DFT results

We ran GGA-PBEsol on the point defect I_Se in a sheet of GeSb₂SeTe₃ (1 in every 4 substituted) (remark: doubtful) and found that its E_vac − E_F is 4.78 eV.